Cu2GeO5 (Pnma) / r2SCAN / calculated band gap 0.4 eV
BaIn2RuO6 (P-1) / r2SCAN / cell volume per atom 13 Å³ per atom
ScAs3Se6 (Cm) / r2SCAN+rVV10 / cell volume per atom 24 Å³ per atom
triclinic N4P2SSi (P-1) / r2SCAN+rVV10 / calculated min. direct gap 3.34 eV
orthorhombic As2Ba2Mn2Se6Te6Zn11 (P2221) / HSE06 / calculated min. direct gap 1.40 eV / calculated Eg^SOC 1.32 eV
Pd2TiTl (Fm-3m) / r2SCAN / calculated band gap 0.0 eV
tetragonal BaHgRbSb (P4/nmm), (201)-oriented surface / r2SCAN / surface energy 0.3 J m⁻²
rhombohedral GeLa2S (R-3m) / r2SCAN+rVV10 / formation energy from the elements -1.7 eV atom⁻¹
monoclinic Ni2VW (P21/m), NM calculation / r2SCAN / formation energy from the elements -0.1 eV atom⁻¹
hexagonal AlGe3MoN5 (P63mc) / r2SCAN / density 5.53 g cm⁻³ / formation energy ΔEcp relative to the most competing phases 156 meV per atom / E_coh 4.86 eV atom⁻¹ / DOS at EF 0.24 per eV per atom
In2IrO5 (C2/m) / r2SCAN (remark: the magnetic order is undecided) / magnetic moment per atom 0.0 μ_B/atom
Ag23Cd15Zn6S9 (P-4m2) / r2SCAN+rVV10 / magnetic moment per atom 0.0 μ_B/atom
BaRu2O5 (P63mc) / r2SCAN / maximum magnetic moment on an individual atom 1.12 μB / saturation magnetisation μ_0M_s 0.00 T / magnetic energy difference ΔE = E_other − EFM (lowest-energy other order) -15 meV per magnetic atom
InRhTiO5 (P1) / r2SCAN / density 6.12 g cm⁻³ / formation energy ΔEcp relative to the most competing phases 53 meV per atom / E_coh 5.39 eV atom⁻¹
triclinic HfMoO5 (P-1) / PET-MAD, harmonic, on a structure that the potential relaxed and DFT didn't / MLIP-predicted lowest ω_opt(Γ) (< 0 if imaginary) 24 cm^-1 / highest Γ-point phonon frequency without LO-TO splitting (machine-learning potential) 977 cm^-1 / lowest cell-doubling zone-boundary phonon frequency (MLIP, imaginary modes shown as negative) 10 cm^-1 / largest imaginary phonon frequency from a machine-learning potential (given as negative, 0 if none) 0 cm^-1 / upper limit of the phonon spectrum predicted by an ML potential 989 cm^-1 / first moment of the normalised phonon DOS from a machine-learned potential 377 cm^-1
orthorhombic CoHf2LaN4 (Immm) / r2SCAN / magnetic moment per atom 0.0 μ_B/atom
orthorhombic AlAsO6Zn2 (Pbcm) / r2SCAN+rVV10 / formation energy from the elements -2.0 eV atom⁻¹
monoclinic BiMoSbSe5 (P21/c) / r2SCAN+rVV10 / magnetic moment per atom 0.0 μ_B/atom
Mo5N6 (P63/mcm) / r2SCAN / formation energy from the elements -0.6 eV atom⁻¹
triclinic LuOsPd (P1) / r2SCAN / cell volume per atom 18 Å³ per atom
monoclinic MoNbO2 (Pm) / r2SCAN / density 7.24 g cm⁻³ / formation energy ΔEcp relative to the most competing phases 155 meV per atom / E_coh 6.38 eV atom⁻¹ / DOS at EF 0.43 per eV per atom
monoclinic Ba2BiGe2 (P21/c) / r2SCAN / magnetic moment per atom 0.0 μ_B/atom
NaMoSi2O6 (C2/c) / HSE06 / calculated min. direct gap 3.91 eV
monoclinic As2TeZr2 (P2/m), NM calculation / r2SCAN+rVV10 / density 6.19 g cm⁻³ / E_coh 5.19 eV atom⁻¹ / DOS at EF 0.243 per eV per atom
orthorhombic MnScSi (Pnma), double counting: fixed, kelvin: 600 / r2SCAN+DMFT at 600 K with a fixed double counting, paramagnetic / DMFT spectral gap in the paramagnetic state 0.0 eV / maximum DMFT instantaneous local moment √⟨m_z²⟩ 2.78 μB
monoclinic LaO6V3 (C2/m) / HSE06 / magnetic moment per atom 0.0 μ_B/atom
orthorhombic CFeO4Tl (Pca21) / HSE06 / magnetic moment per atom 0.0 μ_B/atom
tetragonal F4HgZn (I41/a) / HSE06 / calculated band gap 4.0 eV
orthorhombic F8GeHf (Pmma) / r2SCAN+rVV10 / formation energy from the elements -3.3 eV atom⁻¹
cubic FeRu2Ti (Fm-3m) / r2SCAN / maximum magnetic moment on an individual atom 3.32 μB / saturation magnetisation μ_0M_s 0.87 T / magnitude of the spin polarization at the Fermi level 77 % / magnetic energy difference ΔE = E_other − EFM (lowest-energy other order) 11 meV per magnetic atom
orthorhombic Ge5Pt5Ta4 (P212121) / r2SCAN / magnetic moment per atom 0.0 μ_B/atom
monoclinic O8P2V3 (C2/m) / r2SCAN+U / shear modulus μ 86 GPa / elastic modulus 217 GPa